With MACE-MPA-0 (machine-learned potential), we obtain for Fe2TeSeS2 [Pm, #6] ((100) in-plane biaxial strain of +2%) a cell volume per atom of 16.6 Å³/atom.
Calculations on Rb2Si2Se5 [C2/c, #15] with GW (G0W0 from PBEsol) yield a calculated band gap of 3.83 eV.
Calculations on LaMn2SiN [Cmcm, #63] (+0.75% axial strain in the [100] direction) with hybrid DFT (HSE06) yield a magnetization M of 0.00 Bohr magnetons per atom.
With DFT (r2SCAN), we obtain for Au2ZnGa3 [P42/mcm] a calculated band gap of 0.00 eV.
With DFT (r2SCAN), we obtain for fluorite-type SrCl2 (remark: doubtful: it includes the strain energy of another functional's geometry) a relative energy vs. the P63/mmc polymorph of -165.2 meV atom⁻¹.
Calculations on cubic pyrochlore Ca2Ta2O7 (-0.5% axial strain in the [110] direction) with DFT (r2SCAN) yield a conduction-band effective mass of 0.70 m_0.
Calculations on Ta3Cd2 [I4/mmm, #139] with DFT (PBEsol) yield a cell volume per atom of 18.7 Å³/atom.
In the lab, unstrained In4Te3 (In4Se3 type, orthorhombic, Pnnm) shows a band gap of 0.48 eV (direct). With optPBE-vdW, we obtain for In4Te3 [Pnnm, #58] ((100) in-plane biaxial strain of -4.5%) a calculated band gap of 0.00 eV.